We ran r²SCAN+rVV10 on polar orthorhombic (Pca21) HfO₂ with Dy on 6.25% of the cation sites and compensating vacancies on 1.56% of the O sites (stress-free, one SQS (Hf₃₀Dy₂O₆₃), homogeneous switching, polar layers become spacers and spacers become polar) (remark: not checked against measurements; another path to the same state is lower) and found that its polarization reversal barrier is 95.7 meV per formula unit.
When a Ga vacancy near the interface of Al2O3 on GaN(0001) (GaN side of interface 1, the Ga-face (0001) of GaN facing Al₂O₃, 6.1 Å in, 4 N neighbours) is calculated with DFT-HSE06 (remark: one site in one model), the net spin polarization N↑ − N↓ in charge state 0 is 3 Bohr magnetons, the d_min(N–N) across the vacancy, q = 0 is 3.44 angstrom and the peak single-atom spin from Hirshfeld population analysis, on N, in the 0 charge state is 0.71 Bohr magnetons.
We ran r²SCAN+rVV10 on the reaction Si-O + H2O → Si-OH + H-O of one molecule with one Si-O bond in amorphous MgSiO3 (at one 1.62 Å bond picked as typical, with the attacked Si bonded to 4 O, and the leaving O to 2 Si at an angle of 122° to the bond) (remark: this method missed its lab check on reaction energies; a learned potential made the glass; other bonds change too; the search is unsure in glasses with a metal; the attacked bond doesn't fully break) and found that its Gibbs free energy of reaction at 25 °C with each gas at 1 bar is 1.26 eV, its Gibbs free energy of reaction at 400 °C with each gas at 1 bar is 1.92 eV and its Gibbs free energy of reaction at 900 °C with each gas at 1 bar is 2.75 eV.
We ran DFT (LDA) on tetragonal (P42/nmc) Hf0.5Zr0.5O2 with Sc on 6.25% of the cation sites and compensating vacancies on 1.56% of the O sites (clamped to the polar phase's (001) plane at -3% biaxial strain, in its own lowest orientation, one quasi-random Hf15Zr15Sc2O63 cell) (remark: the same calculation in r2SCAN+rVV10 missed its lab check) and found that its energy relative to the polar orthorhombic Pca2_1 film is -19.3 meV per formula unit.
We ran transition-state theory on r²SCAN+rVV10 on the reaction [C6H15O3Si]* + Hf(OtBu)4 → OtBu* + [C6H15O3Si]Hf(OtBu)3* (Hf(OtBu)4 = tetrakis(tert-butoxo)hafnium) at a full inhibitor layer of trimethoxy(propyl)silane (bound by Si(nPr)(OMe)3 → SiC6H15O3* + ½ H2; 1.9 per nm²), less one molecule per cell, on Ru(0001) (clean surface) (in-plane cell area 1.57 nm², pressure of the gas 10 Pa) (remark: not checked against measurements; an unconfirmed saddle; with estimated vibrations) and found that its log10 of the prefactor of the reaction from the adsorbed state in s⁻¹ at 250 °C is 11.8 and its common logarithm of the forward reaction rate coefficient (per second, from the adsorbed state) at 250 °C is -9.0.
When an O atom (bonded to 2 Ga and 1 Zn; 2.83 Å from the defect) at an O vacancy holding one H (charge -1; as H on metal; the missing O was bonded to 3 Ga; nearest metals Ga at 1.6 Å, Ga at 1.8 Å, Ga at 2.1 Å, Ga at 3.4 Å and Ga at 3.6 Å) in non-crystalline In–Ga–Zn oxide with [In]:[Ga]:[Zn] = 1:3:2 is calculated with DFT-r2SCAN (remark: not checked against measurements; a learned potential made the glass; metals trap two of the electrons, and in HSE06 such forms are almost never as stable as charge +1; without the cell's charged background, about 0.2 eV higher per unit of positive charge; with the core hole its sign may differ), the O 1s XPS binding energy shift (initial-state approximation) referenced to the mean of all O sites in the defect-free film is -0.25 eV and the defect-induced initial-state shift in the O 1s binding energy of the same atom is -0.25 eV.
We ran DFT (LDA) on 3R-stacked bilayer MoS₂ (AbA BcB) (under +2% biaxial strain, stacking listed bottom to top, anions in uppercase) (remark: not checked against measurements) and found that its valence band edge E_v relative to the vacuum above the top surface is -5.510 eV and its conduction band edge with respect to the vacuum level above the slab is -4.727 eV.
When atomic H adsorbed on Ni/Si-terminated NiSi(111) precovered with 5.2 H per nm² (periodic surface cell of 1.16 square nanometres) is calculated with RPBE//rev-vdW-DF2 (remark: the same calculation in rev-vdW-DF2 missed its lab check on clean surfaces; the layer rearranges into a higher form than its reference, and a lower one may exist; the search may have missed a lower arrangement of the layer), the reaction energy of formation from gaseous H₂ is 0.11 eV and the ΔE_ads relative to the clean surface (positive = weaker adsorption) is 0.63 eV.
We ran ωB97M-V//ωB97X-D3(BJ) on the gas-phase dissociation WHCl3⁻ → WCl3 + H⁻ (remark: not checked against measurements) and found that its dissociation energy at 0 K is 4.00 eV.
When wurtzite Al₀.₆₇Sc₀.₃₃N doped with 16.7% La on the cation sites (single-domain (0001) epitaxial film, +1% biaxial strain, alloy modeled by one Al₂₄Sc₁₆La₈N₄₈ SQS) is calculated with DFT-r2SCAN (remark: not checked against measurements), the elastic stiffness constant C11 is 206 GPa, the elastic stiffness constant C12 is 119 GPa, the elastic stiffness constant C13 is 112 GPa, the elastic stiffness constant C33 is 189 GPa and the elastic stiffness constant C44 is 76 GPa.
When an ordered monolayer of the carboxylic acid C12H24O3 (R-COOH → RCOO* + H*, R = 11-hydroxyundecyl, H* on a surface anion) on adsorbate-free monoclinic HfO₂(1̄11) surface is calculated with optB88-vdW on rev-vdW-DF2 geometries (remark: this kind of calculation missed its lab check), the preferred areal density based on per-molecule energy (2.29 versus 4.58) is 2.29 molecules/nm².
We ran r²SCAN+rVV10 on a C atom (bonded to 3 H and Ga; one of 2 alike) of intact adsorbed GaMe3 on pristine AlN(101̄0) (coverage = 1.08/nm2) (remark: partly dissociated, with a bond stretched by over 18%; at best metastable, as a reacted form is lower) and found that its bond length d(C-H) is 1.09 angstrom, its bond length d(C-Ga) is 1.96 angstrom and its perpendicular height above the outermost heavy atom of the adsorbate-free substrate is 2.8 angstrom.